Relaxed structures from a DFT study of (2,4-dimethylpentadienyl)(ethylcyclopentadienyl)ruthenium adsorbed on amorphous SiO2 with 2.1 OSiMe3 and 2.1 OH per nm²

They can include metastable forms and reference structures, such as a clean host or a free molecule. Learned potentials proposed many of the starting structures, and made any amorphous part.

A slab (C23H56O60RuSi32), relaxed in r2SCAN+rVV10 with the first 34 atoms held:
172
Lattice="12.0481 0 0 -0.1842 12.0409 0 0 0 38" pbc="T T F"
H 6.495 8.504 5
H 1.397 2.37 5.221
H 5.891 4.253 5.189
H 11.44 11.547 5.236
O 0.269 11.591 5.618
O 0.771 2.226 5.933
O 8.161 3.645 6.092
H 10.633 4.226 6.212
Si 6.606 3.958 6.436
Si 6.571 8.685 6.449
Si 0.771 0.764 6.654
O 7.192 10.182 6.744
H 2.94 4.14 6.884
Si 9.444 3.98 7.027
O 5.941 2.668 7.147
O 7.549 7.546 7.092
O 5.076 8.57 7.086
O 2.237 0.405 7.21
O 6.488 5.182 7.481
O 9.145 0.083 7.704
O 11.695 0.874 7.784
O 9.067 5.368 7.81
O 3.884 10.753 7.875
O 9.703 2.679 7.951
Si 7.654 6.183 7.968
Si 7.948 10.878 8
Si 3.326 0.06 8.346
Si 10.2 1.178 8.301
Si 4.285 9.267 8.312
O 8.806 9.659 8.647
O 2.967 8.441 8.835
O 6.863 11.426 9.101
O 5.329 9.28 9.562
O 2.308 11.819 9.685
Si 3.014 4.297 8.331
O 3.012 5.893 8.455
O 4.472 1.163 8.66
Si 5.365 2.515 8.669
O 4.385 3.747 8.989
O 1.806 3.602 9.162
O 7.325 6.431 9.534
Si 2.848 7.019 9.572
O 6.528 2.613 9.814
O 10.33 1.09 9.906
Si 9.203 9.471 10.211
O 1.406 6.786 10.277
O 10.685 10.012 10.472
O 11.731 3.255 10.551
O 4.139 7.02 10.57
Si 1.298 3.317 10.678
O 9.005 7.965 10.727
Si 7.101 11.48 10.697
O 9.038 3.165 10.789
Si 10.452 2.351 10.931
Si 4.961 8.393 10.907
Si 7.602 2.433 11.02
Si 7.662 7.077 10.972
Si 2.009 0.295 11.138
O 7.929 0.852 11.09
O 8.182 10.36 11.101
O 1.974 1.928 11.221
O 0.319 11.832 11.357
O 6.407 7.991 11.498
O 1.675 4.582 11.653
Si 1.151 6.13 11.748
O 5.836 11.261 11.678
O 3.949 9.242 11.837
Si 11.413 10.615 11.783
O 7.95 6.024 12.15
O 11.684 6.175 12.328
O 0.25 9.378 12.325
O 2.754 11.62 12.267
O 10.723 1.831 12.427
O 7.117 2.776 12.534
O 1.935 7.189 12.719
O 10.317 11.248 12.823
Si 3.356 10.265 12.942
H 7.963 10.242 13.243
Si 1.142 8.483 13.345
Si 5.952 11.209 13.321
Si 10.306 0.702 13.501
Si 8.257 6.324 13.738
O 9.703 7.073 13.821
O 7.155 10.21 13.774
O 6.24 0.668 13.864
O 8.771 1.046 13.904
Si 7.352 1.83 13.855
Si 11.229 6.57 13.867
O 2.274 9.502 13.883
O 4.574 10.647 13.92
H 7.022 8.19 14.119
O 7.119 7.268 14.397
O 0.09 7.845 14.389
H 4.488 4.338 14.641
O 8.443 4.979 14.577
H 7.792 4.278 14.728
O 11.235 0.773 14.801
O 11.505 5.33 14.827
O 7.095 2.74 15.156
H 10.63 9.662 15.251
H 4.146 1.443 15.438
H 5.629 5.413 15.45
C 4.964 4.559 15.602
H 9.143 10.541 15.65
H 0.576 2.666 15.669
H 1.944 3.781 15.712
H 1.322 10.976 15.743
C 10.169 10.341 15.97
C 1.033 3.48 16.236
H 4.789 8.93 16.216
H 6.792 10.222 16.163
Si 11.13 11.913 16.209
Si 5.852 3.057 16.252
H 4.174 4.87 16.292
C 4.689 1.614 16.37
Si 11.91 4.917 16.383
H 8.649 7.895 16.546
C 0.879 11.578 16.539
H 1.636 0.465 16.615
H 5.206 0.689 16.634
H 3.728 10.272 16.61
H 1.625 6.645 16.674
H 9.802 3.694 16.757
H 10.09 9.822 16.928
C 4.378 9.507 17.046
H 3.953 1.819 17.154
H 1.324 3.094 17.217
C 0.71 6.364 17.202
H 6.353 6.712 17.209
H 0.061 7.243 17.228
C 6.695 10.553 17.193
H 9.523 1.169 17.303
C 10.342 4.487 17.278
H 9.683 5.358 17.322
H 7.158 11.514 17.379
H 1.006 11.027 17.475
C 10.538 0.865 17.576
C 8.329 7.675 17.553
H 3.762 8.848 17.661
H 11.106 1.768 17.804
H 7.374 4.216 17.828
C 5.482 10.157 17.836
C 6.688 3.368 17.878
C 7.097 7.055 17.911
H 7.256 2.489 18.196
H 0.979 6.115 18.232
H 10.532 4.159 18.303
H 10.469 0.264 18.486
H 4.595 5.802 18.559
H 5.946 3.578 18.653
C 9.033 7.993 18.746
Ru 7.142 9.116 18.745
H 10.003 8.461 18.811
H 7.773 11.794 19.078
C 7.024 6.979 19.34
C 5.339 10.234 19.256
H 4.235 7.321 19.373
C 4.587 6.3 19.53
H 4.423 9.817 19.667
C 7.666 10.957 19.755
C 8.225 7.57 19.852
H 3.869 5.78 20.166
C 5.973 6.303 20.162
C 6.381 10.513 20.192
H 6.29 5.268 20.341
H 8.444 10.921 20.514
H 8.488 7.649 20.897
H 5.935 6.78 21.146
C 6.131 10.189 21.64
H 5.366 9.421 21.764
H 7.05 9.845 22.117
H 5.803 11.085 22.177

A slab (C23H56O60RuSi32), relaxed in r2SCAN+rVV10 with the first 34 atoms held:
172
Lattice="12.0481 0 0 -0.1842 12.0409 0 0 0 38" pbc="T T F"
H 6.495 8.504 5
H 1.397 2.37 5.221
H 5.891 4.253 5.189
H 11.44 11.547 5.236
O 0.269 11.591 5.618
O 0.771 2.226 5.933
O 8.161 3.645 6.092
H 10.633 4.226 6.212
Si 6.606 3.958 6.436
Si 6.571 8.685 6.449
Si 0.771 0.764 6.654
O 7.192 10.182 6.744
H 2.94 4.14 6.884
Si 9.444 3.98 7.027
O 5.941 2.668 7.147
O 7.549 7.546 7.092
O 5.076 8.57 7.086
O 2.237 0.405 7.21
O 6.488 5.182 7.481
O 9.145 0.083 7.704
O 11.695 0.874 7.784
O 9.067 5.368 7.81
O 3.884 10.753 7.875
O 9.703 2.679 7.951
Si 7.654 6.183 7.968
Si 7.948 10.878 8
Si 3.326 0.06 8.346
Si 10.2 1.178 8.301
Si 4.285 9.267 8.312
O 8.806 9.659 8.647
O 2.967 8.441 8.835
O 6.863 11.426 9.101
O 5.329 9.28 9.562
O 2.308 11.819 9.685
Si 3.015 4.296 8.33
O 3.014 5.892 8.453
O 4.472 1.163 8.66
Si 5.365 2.514 8.668
O 4.386 3.747 8.989
O 1.808 3.596 9.159
O 7.322 6.431 9.533
Si 2.849 7.017 9.57
O 6.529 2.613 9.812
O 10.333 1.092 9.906
Si 9.203 9.47 10.211
O 1.407 6.78 10.274
O 10.684 10.013 10.475
O 11.734 3.259 10.552
O 4.14 7.02 10.568
Si 1.302 3.314 10.676
O 9.006 7.962 10.723
Si 7.102 11.477 10.699
O 9.038 3.166 10.786
Si 10.454 2.355 10.929
Si 4.962 8.393 10.907
Si 7.604 2.431 11.016
Si 7.663 7.077 10.969
Si 2.011 0.29 11.14
O 7.93 0.85 11.087
O 8.182 10.357 11.101
O 1.972 1.924 11.22
O 0.324 11.821 11.367
O 6.408 7.989 11.499
O 1.691 4.577 11.648
Si 1.161 6.123 11.745
O 5.843 11.258 11.688
O 3.953 9.24 11.84
Si 11.409 10.61 11.791
O 7.952 6.02 12.144
O 11.697 6.152 12.332
O 0.231 9.364 12.339
O 2.763 11.62 12.266
O 10.721 1.835 12.425
O 7.118 2.773 12.53
O 1.944 7.189 12.708
O 10.314 11.252 12.827
Si 3.357 10.264 12.944
Si 1.145 8.474 13.345
H 7.984 10.275 13.326
Si 5.951 11.208 13.332
Si 10.311 0.707 13.502
Si 8.267 6.324 13.729
O 9.713 7.07 13.804
O 7.149 10.216 13.809
O 6.239 0.67 13.871
O 8.772 1.045 13.907
Si 7.354 1.83 13.852
Si 11.235 6.554 13.866
O 2.268 9.503 13.878
O 4.572 10.643 13.926
H 6.99 8.166 14.047
H 4.52 4.099 14.153
O 7.127 7.271 14.386
O 0.109 7.815 14.392
O 8.45 4.984 14.577
H 7.811 4.27 14.716
O 11.245 0.788 14.797
O 11.485 5.314 14.834
H 5.492 5.366 14.916
C 4.864 4.494 15.114
O 7.096 2.74 15.154
H 10.876 9.664 15.223
H 4.172 1.37 15.455
H 9.319 10.426 15.578
H 3.984 4.848 15.657
H 1.436 11.148 15.743
H 0.569 2.704 15.781
H 1.908 3.845 15.883
C 10.343 10.296 15.935
Si 5.751 3.176 16.082
H 4.37 8.911 16.08
H 7.253 9.044 16.183
Si 11.184 11.93 16.203
C 4.633 1.725 16.379
C 0.977 3.533 16.363
Si 11.813 4.942 16.417
H 6.89 11.716 16.469
C 0.941 11.687 16.555
H 1.651 0.591 16.705
H 9.727 3.648 16.727
H 1.416 6.774 16.756
H 5.127 0.873 16.854
H 10.276 9.748 16.879
H 3.827 2.046 17.047
H 5.13 6.858 16.968
C 4.061 9.301 17.047
H 3.251 10.013 16.976
C 7.323 9.602 17.104
C 10.215 4.477 17.243
H 9.525 5.324 17.219
H 9.513 1.11 17.28
C 0.507 6.434 17.257
H 11.858 7.275 17.261
C 7.105 11.011 17.258
H 1.219 3.165 17.364
H 7.109 4.683 17.495
H 1.06 11.088 17.463
C 10.534 0.843 17.563
C 6.476 3.81 17.67
H 3.617 6.341 17.709
H 11.072 1.761 17.801
H 7.569 7.004 17.838
C 4.521 6.938 17.871
H 7.094 3.042 18.143
C 4.159 8.375 18.13
H 10.367 4.191 18.287
H 0.76 6.206 18.296
H 3.219 11.304 18.283
H 5.692 4.094 18.375
H 9.152 7.52 18.366
C 7.686 9.045 18.365
Ru 5.612 9.944 18.404
H 10.471 0.237 18.471
C 8.081 7.619 18.585
C 7.309 11.311 18.644
H 5.072 6.496 18.703
C 4.007 11.254 19.021
H 7.395 0.244 19.101
C 7.668 10.108 19.318
H 4.45 0.185 19.436
C 4.087 8.81 19.487
C 4.111 10.164 19.939
C 7.805 7.091 19.986
H 8.053 6.03 20.056
H 6.752 7.219 20.245
H 4.274 8.052 20.243
H 7.876 10.018 20.373
H 8.398 7.62 20.735
C 4.407 10.415 21.393
H 4.989 11.331 21.509
H 4.962 9.592 21.847
H 3.476 10.549 21.953
